AM05 gives Ta2Nb2Ru (space group I4/mmm) a density of electronic states g(E) within roughly 0.2 eV on either side of the Fermi level of 0.615 states/eV per atom.
r2SCAN predicts that a neutral B vacancy (site 3 of 3) in GaBPSb (space group Cm) (24-atom cell) has a largest displacement of a host atom of 0.317 Å.
r2SCAN predicts that the (10-11) surface of Fe3Al (space group P63/mmc) (9.0 Å film) has a magnetization M of 1.97 μB/atom.
r²SCAN+SOC gives InGa2Al2P5 (space group Cm) (remark: doubtful) a m_e* of 0.36 m_0.
r2SCAN gives a substitutional Ga impurity at the Pt site (site 1 of 3) in Pt3Ni2CuAl9 (space group P3m1) (on 1 of 9 sublattice sites) an energy of substitution of 2.92 eV.
HSE06 predicts that a (110)-oriented surface of V2RhPd2 (space group I4/mmm) (3.8 Å thin film) has a computed bandgap of 0.00 eV.
HSE06 gives a (010)-oriented surface of In4AlP2Sb3 (space group Cm) (4.4 Å thin film) a computed bandgap of 2.04 eV.
rev-vdW-DF2+SOC predicts that Ba2NiF6 (space group P-3m1) has a magnetization M of 0.22 μB/atom.
r2SCAN gives Rh2Co (space group P-3m1) an enthalpy of formation of 0.04 eV atom⁻¹.
r2SCAN predicts that a (10-10)-oriented surface of HfPtAl (space group P-62m) (18.4 Å thin film) has a surface energy σ of 2.25 J/m2.
r²SCAN+D3(BJ)-ATM predicts that a substitutional Ta impurity at the Zr site (site 1 of 2) in Zr4ZnGaC2 (space group P-6m2) (on 1 of 16 sublattice sites) has a density of electronic states g(E) within roughly 0.4 eV on either side of the Fermi level of 0.498 states/eV per atom.
PBEsol predicts that a neutral Ti-on-Pt antisite defect (site 2 of 4) in Ti2Pt9Ge (space group P4/mmm) (24-atom host supercell) has a density of electronic states g(E) within roughly 0.4 eV on either side of the Fermi level of 0.639 states/eV per atom.